Simulation summary

DFT (r2SCAN) run on intermetallic HfZr₉Sn₂ [P4/mmm] finished: imaginary part of the interband dielectric function at 3 eV = 15, imaginary part of the interband dielectric function at 5 eV = 9.2
DFT (r2SCAN) run on intermetallic Ti₃IrPd₂ [P4/mmm] finished: density of states at the Fermi level = 0.92 per eV per atom
r2SCAN+rVV10 run on Eu2SBr2 [R-3m] finished: convex hull distance ΔE_hull = 57 meV atom⁻¹, cohesive energy = 4.50 eV atom⁻¹, ρ_calc = 5.38 g/cm³
DFT (r2SCAN) run on Y3Mg3Cu2Au [P-62m] finished: imaginary part of the interband dielectric function at 0.5 eV = 94, imaginary part of the interband dielectric function at 0.75 eV = 45, imaginary part of the interband dielectric function at 1 eV = 26, imaginary part of the interband dielectric function at 1.25 eV = 21, imaginary part of the interband dielectric function at 1.5 eV = 22, imaginary part of the interband dielectric function at 2 eV = 18
DFT (r2SCAN) run on YScRhIr [F-43m] finished: Y 4d partial density of states at the Fermi level per eV per Y atom = 0.17, Sc 3d partial density of states at the Fermi level per eV per Sc atom = 0.17, Rh 4d partial density of states at the Fermi level per eV per Rh atom = 0.47, Ir 5d partial density of states at the Fermi level per eV per Ir atom = 0.22
r2SCAN+U+rVV10 run on Cs₂TiI₅ (cesium titanium iodide) [I4mm] finished: magnitude of the spin contribution to the titanium magnetic moment in the presence of SOC = 0.92 μ_B
r2SCAN+rVV10 run on C₁₉H₁₂CoN₄O₄ [Cc] finished: electron effective mass = 3.70 m_0
r2SCAN+rVV10 run on BaPb₃S₄ (barium lead sulfide) [Cmmm] finished: VB1–VB2 splitting = 1.02 eV
DFT (r2SCAN) run on intermetallic RhCu [Pmmn] finished: bandwidth of hyperbolic dispersion = 0.00 eV, absorptive part ε2 of the interband dielectric function averaged from 800 to 2500 nm = 66
hybrid DFT (HSE06) run on YGaI (yttrium gallium iodide) [P3̄m1] finished: computed bandgap energy = 0.00 eV
DFT (r2SCAN) run on intermetallic Ca₃Zn₃Al [C2/m] finished: EFG tensor eigenvalue Vzz for Al = -1.49 ×10²¹ V/m², quadrupole asymmetry parameter for aluminum = 0.89, magnitude of the Al quadrupole coupling constant = 5.27 MHz, highest NQR transition frequency for Al = 1.42 MHz
DFT (r2SCAN) run on Hf9TiIn2 [P4/mmm] finished: density of states at the Fermi level = 0.88 per eV per atom
hybrid DFT (HSE06) run on TlYMo2O8 [P-3m1] finished: computed minimum direct band gap = 5.07 eV, bandgap calculated with spin–orbit coupling (SOC) = 5.03 eV, computed minimum direct band gap with spin-orbit coupling = 5.03 eV
DFT (r2SCAN) run on Co2Ni2Ir [C2/m] finished: absorptive part ε2 of the interband dielectric function averaged from 800 to 2500 nm = 61
r2SCAN+U run on PbCr3(BO3)4 [R32] finished: net spin moment = 0.40 μ_B/atom
DFT (r2SCAN) run on intermetallic HfCoIr [Imma] finished: fractional change in magnetic moment per fractional change in volume = 1.04, B = 221 GPa
DFT (r2SCAN) run on Fr₆BaF₈ (francium barium fluoride) [Fm3̄m] finished: r2SCAN-calculated gap in the absence of spin-orbit effects = 5.26 eV
r2SCAN+U run on CaTi₃(BO₃)₄ [C2] finished: EFG tensor eigenvalue Vzz for Ca = -2.46 ×10²¹ V/m², quadrupole asymmetry parameter for calcium = 0.77, magnitude of the Ca quadrupole coupling constant = 2.43 MHz, highest NQR transition frequency for Ca = 0.487 MHz
DFT (r2SCAN) run on Mg5Pd3 [P-62m] finished: real part of the dielectric function at 633 nm = -8.1, ε2 at 633 nm = 10
r2SCAN+rVV10 run on Y₆SnGe₂Te₃ [C2/m] finished: mean atomic volume = 28.2 Å^3/atom
DFT (r2SCAN) run on intermetallic BaHgSn [P6₃/mmc] finished: average Bader charge of Ba = 1.33 e, average Bader charge of Hg = -0.67 e, average Bader charge of Sn = -0.66 e
DFT (r2SCAN) run on BaNi₂Si₂ (barium nickel silicide) [P4/nmm] finished: shortest Ni–Si distance = 2.27 Å, shortest Ba–Ni distance = 3.42 Å
DFT (r2SCAN) run on HfNiB₃ (hafnium nickel boride) [Cmcm] finished: average Bader charge of Hf = 1.74 e, average Bader charge of Ni = 0.21 e, average Bader charge of B = -0.65 e
r2SCAN+rVV10 run on CrVS₄ (chromium vanadium sulfide) [P6̄m2] finished: convex hull distance ΔE_hull = 103 meV atom⁻¹, cohesive energy = 4.37 eV atom⁻¹, ρ_calc = 3.68 g/cm³
r2SCAN shifted to the HSE06 gap + spin-orbit coupling run on TlPb₂Br₅ (thallium dilead pentabromide) [I4/mcm] finished: direct absorption edge (α = 1 μm⁻¹) = 3.19 eV, computed excess of the optical onset over the energy gap = 0.08 eV, direct absorption edge (α = 10 μm⁻¹) = 3.32 eV, 589 nm absorption coefficient due to k-conserving transitions = 0.00 per μm, theoretical maximum power conversion efficiency of a 0.5 μm thick solar cell from direct absorption = 2.8 %
DFT (r2SCAN) run on HfTaC₂ (hafnium tantalum carbide) [R3̄m] finished: per-atom electron population of the occupied Hf(5d) states = 2.8, per-atom electron population of the occupied Ta(5d) states = 3.6, per-atom electron population of the occupied C(2p) states = 3.4, centroid of the occupied C 2p PDOS (EF = 0) = -4.19 eV
DFT (r2SCAN) run on intermetallic Sc₄Co₃Ga [P4/mmm] finished: R at λ = 450 nm = 45 %, R at λ = 550 nm = 43 %, R at λ = 633 nm = 40 %, R at λ = 650 nm = 40 %
DFT (r2SCAN) run on Ni4SnSe8 [F-43m], 119Sn Mössbauer spectrum finished: Sn isomer shift δ (vs. CaSnO₃ or SnO₂) = 1.92 mm/s, quadrupole splitting (QS) at the Sn site = 0.04 mm/s, EFG tensor eigenvalue Vzz for Sn = -0.49 ×10²¹ V/m², quadrupole asymmetry parameter for tin = 0.00
DFT (r2SCAN) run on intermetallic Ca₂Ag₃Au [Cm] (remark: metallic, and in good metals electrons carry most of the heat) finished: B/G = 3.58, longitudinal sound velocity = 3.39 km/s, transverse speed of sound = 1.53 km/s, mean sound velocity vm = 1.73 km/s, ΘD = 181 K, minimum lattice thermal conductivity = 0.45 W/mK
DFT (r2SCAN) run on Fe₁₄GaSi (iron gallium silicide) [P4/mmm] finished: plasma energy = 4.16 eV, Fermi velocity vF (rms) = 4.12 ×10⁵ m/s, ρλ = 14.0 ×10⁻¹⁶ Ω m², smallest principal plasma frequency = 3.53 eV, ωp,max = 4.44 eV, figure of merit ρλ along the optimal transport axis = 11.9 ×10⁻¹⁶ Ω m²
DFT (r2SCAN) run on YSc₂As₃ (yttrium scandium arsenide) [P3̄m1] finished: absorption cross section per unit volume of a small sphere in water from 400 to 700 nm = 12 μm²/μm³, absorption cross section per unit volume of a small sphere in water from 700 to 1350 nm = 3.7 μm²/μm³
DFT (r2SCAN) run on La₃Y₅O₁₂ (lanthanum yttrium oxide) [P1] finished: electron effective mass = 0.67 m_0